Calculated properties

Crystal & Space group & Case & Functional & Remark & Result \\
\hline
Ta(NtBu)(NEt2)3 adsorbed on bare In0.5Ga0.5As(110) & - & coverage 0.51 per nm², intact & ωB97M-V//r2SCAN+rVV10 & the same calculation in r2SCAN+rVV10 missed its lab check; the alloy is an ordered stand-in & adsorption energy E$_{ads}$ (negative = exothermic) -1.73 eV \\
6-atom rhenium cluster on the bare (110) surface of rutile TiO$_{2}$ & - & lowest form found, unreacted with the surface & r2SCAN+rVV10 & this method missed its lab check; depends on the slab's thickness & energy per metal atom referenced to the bulk phase of the metal 2.65 eV; per-atom atomization energy of the supported cluster, to free atoms and the bare surface 5.31 eV; dissociation energy into adsorbed 3-atom and 3-atom clusters 3.65 eV \\
monoclinic ZrO$_{2}$ of space group P21/c doped with La (6.25% of cation sites) and Sc (6.25% of cation sites), compensated by vacancies on 3.12% of O sites & - & stress-free, one quasi-random Zr28La2Sc2O62 cell & GGA-PBEsol & not checked against measurements & mean high-frequency relative permittivity 5.19 \\
amorphous gallium zinc oxide with an atomic Ga:Zn ratio of 5:1 & - & 12 Zn atoms, defect-free, quenched sample 5 & r2SCAN with semicore states & such values missed their lab check; a learned potential made the glass & average absolute nuclear quadrupole coupling constant C_Q of ⁶⁷Zn across all sites 18.4 MHz; average absolute ⁶⁷Zn NQCC (C_Q) across the 10 sites bonded to 4 O atoms 18.6 MHz \\
reaction Rh(acac)(cod)* → Rh(cyclo[CCH2CH2CHCHCH2CH2CH])(acac)* + H* on Rh(211) precovered with 11.2 B per nm² & - & 1.78 nm² cell, acac: acetylacetonate, cod: 1,5-cyclooctadiene & r2SCAN+rVV10//rev-vdW-DF2 & the same calculation in rev-vdW-DF2 missed its lab check on clean surfaces' barriers; the slab's lower magnetic state isn't used & transition-state energy referenced to the vapor-phase reactant -3.08 eV \\
Ru(CH$_{3}$CH(CH$_{2}$)CH$_{3}$)F$_{4}$* -> Ru(CH$_{3}$C(CH$_{2}$)CH$_{3}$)F$_{4}$* + H* on RuAl(110), Al/Ru terminated & - & - & r2SCAN+rVV10//rev-vdW-DF2 & the same calculation in rev-vdW-DF2 missed its lab check; the slab's lower magnetic state isn't used & E$_{a}$ from the adsorbed reactant 0.85 eV \\
H$_{2}$(ads) → 2 H(ads) on acac-covered Mo(110) (1.7 ligands nm⁻²) & - & 1.75 nm² cell, acac: acetylacetonate & optB88-vdW//rev-vdW-DF2 & not checked against measurements; the search may have missed a lower arrangement of the layer & energy of reaction with all species adsorbed separately -1.11 eV \\
clean W(110) surface & - & C atom (bonded to 3 H and C) of intact adsorbed butanal, coverage 0.88 per nm² & r2SCAN on r2SCAN+rVV10 geometries & the hole is probably overscreened in this small cell & final-state partial charge on C from Bader analysis, including the charge of the core hole -1.11 e; Bader electron gain ΔN of the adsorbate in response to core ionization (overestimates the transferred charge) 0.38 \\
amorphous oxide with a metal composition of In:Ga:Zn = 3:1:2 & - & In atom (bonded to 6 O; 3.12 Å from the defect) at an O vacancy with one H 3.6 Å away (charge -1; as H on metal; the missing O was bonded to 3 In and 1 Ga; the metals nearest to the vacant site are Zn at 1.5 Å, Ga at 1.6 Å, In at 2.5 Å, Zn at 2.8 Å and Zn at 3.5 Å) & r²SCAN & such values missed their lab check, which had only other elements; a learned potential made the glass; it may ionize in a larger cell; metals trap two of the electrons, and in HSE06 such forms are almost never as stable as charge +1 & ¹¹⁵In quadrupolar coupling constant C_Q 127 MHz; asymmetry parameter η of the electric field gradient tensor 0.73 \\
normal Si-O bond in the near-interface region of SiO$_{2}$ on the polar faces of GaN & - & 1.3 Å into the amorphous SiO2 from interface 1, the Ga face, (0001), of GaN against SiO2, total charge 0, reaction: among the atoms of Si-O + HCl, a step that breaks O-H and forms O-H & r2SCAN + harmonic transition-state theory & one path at one site in one model; a more direct path may be much lower; only H's modes are counted; no tunnelling; not checked against measurements & deuterium kinetic isotope effect (k$_{H}$/k$_{D}$) on the forward rate constant at 125 °C 2.9; deuterium kinetic isotope effect (k$_{H}$/k$_{D}$) on the forward rate constant at 400 °C 2.0; kinetic isotope effect on the reverse rate constant, k$_{H}$/k$_{D}$, at 125 °C 3.0; kinetic isotope effect on the reverse rate constant, k$_{H}$/k$_{D}$, at 400 °C 2.1 \\
N replacing O near the interface of an amorphous HfO$_{2}$ layer on amorphous InGa$_{3}$Zn$_{2}$O$_{8}$ & - & 0.1 Å into the amorphous InGa3Zn2O8 from interface 1, at a site bonded to 2 Hf + 1 In & r²SCAN & one site in one model; one charge is only metastable; the glass itself may hold the carrier; includes a wider rearrangement of the stack; not converged with the cell's size; its depth differs with its charge; the same calculation in HSE06 missed its lab check & (+2/+1) charge transition level above the a-InGa$_{3}$Zn$_{2}$O$_{8}$ VBM 2.45 eV; (+1/0) charge transition level above the a-InGa$_{3}$Zn$_{2}$O$_{8}$ VBM 2.39 eV \\
ordered AlSb$_{0.75}$As$_{0.25}$ & P$\bar{4}$3m, cubic & O$_{\mathrm{As}}$, an ordered alloy, with the pure elements as reservoirs & rev-vdW-DF2 with HSE06 band edges & not checked against measurements & defect formation energy at mid-gap -1.47 eV; defect charge state q (E$_{F}$ at midgap) -1 e \\
overall reaction Ti(N(CH$_{3}$)$_{2}$)4(g) + 6 SiH$_{2}$Cl$_{2}$(g) → TiSi$_{2}$(s) + 4 SiHCl$_{3}$(g) + 4 CH$_{3}$NCH$_{2}$(g) + 6 H$_{2}$(g) & - & - & r2SCAN+rVV10//rev-vdW-DF2 & this method missed its lab check, putting depositions too far uphill & reaction energy (electronic) 5.08 eV; ΔG$_{rxn}$ (200 °C, each gas at 1 bar) 0.21 eV; ΔG$_{rxn}$ (300 °C, each gas at 1 bar) -0.64 eV; ΔG$_{rxn}$ (400 °C, each gas at 1 bar) -1.50 eV \\
amorphous oxide with a metal composition of In:Ga:Zn = 10:1:1 & - & O atom (bonded to 3 In and 1 Zn at 1.99 to 2.49 Å), defect-free, quenched sample 7 & r2SCAN with semicore states & such values missed their lab check; a learned potential made the glass & ¹⁷O NMR quadrupolar coupling parameter C_Q 3.78 MHz \\
clean, dimerized Si$_{0.5}$Ge$_{0.5}$(100) with p(2x2) dimer buckling & - & F atom (bonded to C; one of 6 alike) of intact adsorbed hexafluoroacetylacetone (enol), coverage 0.82 per nm² & HSE06 ΔSCF on r2SCAN+rVV10 geometries & not checked against measurements; one random arrangement of the alloy & ΔE$_{B}$(F 1s) vs. F bonded to C in gas-phase Hhfac, mean of 6 alike atoms -1.60 eV \\
reaction hfac* → CHC(CF3)O* + CF3CO* on Ir(100) & - & hfac: hexafluoroacetylacetonate & RPBE//rev-vdW-DF2 & not checked against measurements & energy of reaction with all species adsorbed separately -0.61 eV \\
BN & F-43m & recoiling N atom, bonded to 4 B, 184-atom cell at 0 K, kicked about 3° off [110], 33° from pointing at a bonded neighbour, on a line that passes 0.1 Å from the N atom 2.5 Å ahead, one trajectory after a recoil of 29.7 eV & HSE06 on r2SCAN geometries & not checked against measurements & stored energy of the relaxed damage 14.46 eV \\
amorphous gallium zinc oxide with an atomic Ga:Zn ratio of 1:5 & - & O atom (bonded to 4 Zn; 2.61 Å from the defect) at an O vacancy holding one H (charge +1; as H on metal; the missing O was bonded to 4 Zn; nearest metals Zn at 1.6 Å, Zn at 2.0 Å, Zn at 2.1 Å, Zn at 2.9 Å and Zn at 3.5 Å) & HSE06 on r2SCAN geometries & such values missed their lab check; a learned potential made the glass & ¹⁷O NMR quadrupolar coupling parameter C_Q -1.61 MHz \\
interstitial O near the amorphous Al$_{2}$O$_{3}$/β-Ga$_{2}$O$_{3}$($\bar{2}$01) interface & - & 0.7 Å into the β-Ga2O3 from interface 1, bonded to 3 Ga at charge +1, bonded to 3 Ga at charge -2 & r²SCAN & one site in one model; shallow levels aren't counted; the defect moves or rebonds away from this site; its depth differs with its charge & favoured charge state q at E$_{F}$ = E$_{VBM}$ of β-Ga$_{2}$O$_{3}$ 1 e; stable defect charge with Fermi energy at the conduction band bottom of β-Ga$_{2}$O$_{3}$ -2 e \\
GaSb (F-43m) with 6.25% of the Sb atoms replaced by Ge (1.1×10²¹ cm⁻³) & - & periodic array of neutral dopants, at the undoped r2SCAN+rVV10 lattice, no spin-orbit coupling & r²SCAN & not checked against measurements & free-hole count per dopant 1 \\
β-Si3N4(0001) with 6.0 NH2 and 6.0 NH per nm² & - & band of the bend of CH bonded to two C (mixed with the C-C stretch of CH bonded to two C; the highest in wavenumber of 9 such; one mode per cell) at the reacting site after the step N-H* + SiPh(OMe)3 → N-SiPh(OMe)2* + MeOH, 1.5 nm² cell & r2SCAN+rVV10 & the product may have lower forms & relative contribution of the named vibration to the band 72 % \\
amorphous In-Ga-Zn oxide (In:Ga:Zn = 1:2:1) & - & O atom (bonded to 2 In, 1 Ga and 1 Zn; 2.95 Å from the defect) at an O vacancy holding two H (charge +2; as one H on metal and a hydroxyl; the missing O was bonded to 1 In, 1 Ga and 1 Zn; nearest metals Zn at 1.9 Å, Ga at 2.1 Å, In at 2.9 Å, Ga at 3.3 Å and Ga at 3.3 Å) & HSE06 on r2SCAN geometries & such values missed their lab check; a learned potential made the glass & ¹⁷O NMR quadrupolar coupling parameter C_Q 4.59 MHz \\
wurtzite ZnO & P63mc & Al on Zn's site, charge +1, C3v symmetry, local vibrational mode: the highest of 5, 2-fold degenerate & r²SCAN & - & kinetic energy distribution (KED) fraction for the Al atom in the defect 0.40; proportion of the vibrational mode's kinetic energy carried by an O neighbour 1.79 Å away from the Al of the defect (greatest share of 3 such neighbours) 0.19; fraction of the mode's kinetic energy on an O atom 1.79 Å from the defect's Al (2nd largest fraction among 3 such atoms) 0.18; mode kinetic energy fraction on O at 1.79 Å from the defect Al atom (3rd highest value among 3 such neighbors) 0.18 \\
product complex for the gas-phase abstraction reaction Hf(CH$_{3}$O)$_{4}$ + OH → Hf(CH$_{3}$O)$_{3}$(HCHO) + H$_{2}$O & - & doublet & ωB97M-V//ωB97X-D3(BJ) & not checked against measurements & 298 K enthalpy referenced to the isolated reactants -151.0 kJ mol⁻¹ \\